{"compound": "theta-Al₂O₃", "system": "diffusion of the Si_Al-V_Al complex, path: the lowest for long-range travel along one line, charge -2", "method": "r²SCAN", "remark": "a rival form or path lies close; not checked against measurements", "E_m(ΔV/V_0 = -1.5%, hydrostatic strain) [eV]": 3.348, "E_m(ΔV/V_0 = +1.5%, hydrostatic strain) [eV]": 3.300, "hopping barrier for (001) biaxial strain of +2% [eV]": 2.954, "migration energy at -1% strain under uniaxial stress along [100] [eV]": 3.221, "migration energy at +1% strain under uniaxial stress along [100] [eV]": 3.384}
{"compound": "the aqueous conversion of [Mn(OH)3(H2O)3] (octahedral, quintet) to [Mn(OH)3(H2O)2] (square pyramidal, quintet)", "system": "balanced by liquid water", "method": "PBE0-D3(BJ)/SMD//B3LYP-D4 with no outer waters", "remark": "not checked against measurements", "standard Gibbs free energy change at 25 °C [kJ/mol]": -5.5}